Simulation summary

Within DFT-r2SCAN, Sr4Ag5Zn2 [P2/m] is found to have a computed energy band gap of 0.00 eV. Within DFT-r2SCAN, CdZnS₂ [Cm] is found to have a computed energy band gap of 1.94 eV.